First-principles data

VTaAg₄P₂O₁₂ (space group Cm) / PET-MAD-S 1.6 (machine-learned potential) (remark: doubtful: the cell and its end members may not have kept one structure) / ΔH_mix relative to Ag₂VPO₆ (C2/m) and Ag₂TaPO₆ (C2/m): 5.274 meV per atom